Calculated properties

PBEsol predicts that intergranular diffusion of Si along the Σ5 (310)[001] symmetrical tilt boundary in fcc Al (remark: the same calculation in r2SCAN missed its lab check) has a migration barrier of the Si_Al–V_Al complex in the [001] direction of 0.43 eV, a migration barrier of the Si_Al–V_Al complex in the [1-30] direction of 0.76 eV, an E_m of the Si interstitial/interstitialcy along [001] of 0.33 eV and an E_m of the Si interstitial/interstitialcy along [1-30] of 0.73 eV.